Computed values

Interstitial Ni in wurtzite GaN in P63mc (charge +2, spin 1, about C3v symmetry, nucleus: Ga with 4 N at 1.93 to 2.01 Å, 4.07 Å from the atom with the most spin, mean of 3 alike) was studied in HSE06 (remark: the isotropic part lacks core polarization), where its isotropic ⁶⁹Ga hyperfine coupling a equals 30.4 MHz and its axial ⁶⁹Ga hyperfine coupling b (A∥ = a + 2b) equals 4.02 MHz.